Ba8Pt3Pd2 in C2/m, (110) surface, 7.6 Å film
functional: PBEsol
remark: doubtful: the differences between the cells may be largely numerical noise or rounding
work function φ: 2.29 eV

SrCa2WN4 in Pmn21, K substituting for Sr, 1 in 4
functional: LDA
calculated largest energy gap near the Fermi level: 2.636 eV
calculated E_LUMO − E_HOMO: 0.000 eV

anti-ReO3 copper nitride, As at the Cu position (AsCu), 8.33% As
functional: r2SCAN
average distance from the impurity site to the 2 nearest atoms: 2.217 angstrom
lattice volume change on a per-atom basis: 3.999 %

intermetallic Fe2Pd8Ag (100) surface in C2/m, 13.2 Å film
functional: PBEsol
remark: doubtful: the result may have an error that comes from the set-up or the analysis
max. atomic spin moment ms: 3.405 Bohr magnetons

intermetallic HfTaAl4 in F-43m
functional: LAK
N(E) within ~0.4 eV of EF: 0.442 states/eV per atom

intermetallic Y2IrNiAl (100) surface in Imm2, 6.2 Å film
functional: r2SCAN
work function φ: 3.34 eV

As1 Ga3 Sb2 in Pmm2, neutral missing Sb atom (VSb) (site 2 of 3), 24-atom cell
functional: PBEsol
remark: doubtful
total magnetic moment per cell: 0.181 Bohr magnetons
max. atomic spin moment ms: 0.017 Bohr magnetons

Hf1 S1 Se3 Ti1, neutral antisite Ti on the Hf sublattice (TiHf) in a sheet, 36-atom cell, from the pure elements
functional: PBEsol
E_form: 0.55 eV

Hg3 In1 Mg3 Tl2 Y3 in Imm2
functional: PET-MAD-S 1.6 (machine-learned potential)
incompressibility: 57 GPa

Ga4AlP4As in I-4m2, neutral Al-on-P antisite (next to 2 Al and 2 Ga), 50-atom cell
functional: PBEsol
total magnetic moment per cell: 1.945 Bohr magnetons
max. atomic spin moment ms: 0.256 Bohr magnetons

MgCd4S3Se2 in P1
functional: HISS
calculated largest energy gap near the Fermi level: 2.194 eV
calculated E_LUMO − E_HOMO: 2.194 eV

intermetallic TiNb2Ga2 (101) surface in P4/mbm, 12.4 Å film
functional: r2SCAN+SOC
remark: doubtful: it includes the strain energy of another functional's geometry
E_surf: 2.37 J m-2